DFT results

crystal & symmetry & method & remark & energy of mixing from MgGeAs2 and ZnGeAs2 in the I-42d structure [meV/atom] \\
\hline
tetragonal MgZnGe2As4 & I-4 & DFT (LDA) & doubtful: it includes the strain energy of another functional's geometry & 12.81 \\